diamond-cubic Ge (space group Fd-3m), Ga on Ge's site next to a vacancy of Ge, at the measured lattice, charge -3 by DFT (r2SCAN) => net atomic charge from Bader analysis for one Ge atom 2.6 Å from the center of the defect 0.03 e, mean Bader charge per atom for 2 Ge atoms lying 2.7 Å from the defect center 0.04 e, mean Bader charge per atom for 3 Ge atoms lying 3.0 Å from the defect center -0.12 e, mean Bader charge per atom for 3 Ge atoms lying 4.1 Å from the defect center -0.03 e, mean Bader charge per atom for 2 Ge atoms lying 4.2 Å from the defect center -0.04 e, mean Bader charge per atom for 3 Ge atoms lying 4.9 Å from the defect center -0.02 e
Si0.5Ge0.5(100)-(2×1), with one Cl on each dimer atom, surface Ge atom (bonded to 3 Si, and to C of the adsorbate; 2.0 Å below the adsorbate-free surface's top heavy atom) beside reacted GaMe3 (split into C2H6ClGa (with Cl from the slab, on Cl) and CH3 (on Ge)), coverage 0.82 per nm² by r2SCAN on r2SCAN+rVV10 geometries (remark: one random arrangement of the alloy; other products may be lower) => Bader effective charge of germanium in the ground state 0.22 e, final-state partial charge on Ge from Bader analysis, including the charge of the core hole -0.45 e